Formula, Space group, Case, Method, Remark, Result
PbMgPF, P4/nmm, -, SCAN+rVV10, -, V/N 19 Å3/atom
MnCo3, P63/mmc, -, GGA-PBEsol, doubtful, N(E) within ~0.2 eV of EF 1.284 states/eV per atom; spin polarisation near the Fermi level -38.76 %; G_VRH 133.8 GPa; Young's modulus (Voigt–Reuss–Hill average) 334.5 GPa; C11 436.8 GPa; C12 134.2 GPa
HfNiGeSi, "P4/nmm, #129", -, WC, -, N(E) within ~0.2 eV of EF 0.538 states/eV per atom
Mn2Fe5In, I4/mmm, -, LDA (VWN), -, N(E) within ~0.2 eV of EF 1.370 states/eV per atom; spin polarisation near the Fermi level 19.74 %; maximum local spin moment 2.496 Bohr magnetons
CuFeBi, "P4/nmm, #129", -, r²SCAN, -, N(E) within ~0.2 eV of EF 0.404 states/eV per atom; spin polarisation near the Fermi level -23.07 %; maximum local spin moment 2.955 Bohr magnetons; orbital magnetic moment μL of the most magnetic species 0.098 Bohr magnetons
Al7P2As3Sb2, Cm, -, vdW-DF2, -, electron band mass 0.38 mₑ
C12H12S4, C2/m, at 4.5 GPa, HSE06+D3, -, computed lowest direct bandgap 3.025 eV
ZrMnGaC, "P6̄m2, #187", -, GGA-PBEsol, -, V/N 13 Å3/atom